hybrid DFT (HSE06) predicts that a Sr-on-Hf substitution in o-hafnia in Pca2₁, #29 (charge -1, spin 1/2, about C1 symmetry, nucleus: Hf with 7 O at 2.01 to 2.32 Å, 2.08 Å from the atom with the most spin) (remark: this charge is never the stable one; the electron may be partly the host's own; the isotropic part lacks core polarization) has a smallest-magnitude principal value of the ¹⁷⁷Hf hyperfine tensor of -23.2 MHz, a ¹⁷⁷Hf principal hyperfine coupling constant (middle by magnitude) of -23.8 MHz and a ¹⁷⁷Hf A-tensor eigenvalue of largest magnitude of -26.4 MHz.